At the DFT-PBEsol level, Ruddlesden-Popper Ba2HfO4 ((001) film at -2% biaxial strain, space group I4/mmm) (remark: not checked against measurements) shows a total-energy difference (strained minus stress-free cell) of 80.8 meV per formula unit and an average in-plane stress (tensile positive) of -5.9 GPa.
According to DFT-PBEsol, perovskite-structured CaZrO₃ ((001) film, -2% epitaxial strain, P21/m structure) (remark: not checked against measurements) has a total-energy difference (strained minus stress-free cell) of 50.5 meV per formula unit and an average in-plane stress (tensile positive) of -6.5 GPa.